DFT results

| Compound | System | Theory | Remark | (-1/-2) charge transition level above the a-SiO2 VBM [eV] | Trap depth below the conduction band of amorphous SiO2, -1/-2 transition [eV] |
|---|---|---|---|---|---|
| C on Si's site near the interface of nitrided SiO2 on the polar faces of 4H-SiC | 5.8 Å into the 4H-SiC from interface 1, the Si face, (0001), of 4H-SiC against nitrided SiO2, at a site bonded to 4 C | HSE06 hybrid DFT | one site in one model; one charge is only metastable; this method missed its lab check | 5.82 | 1.65 |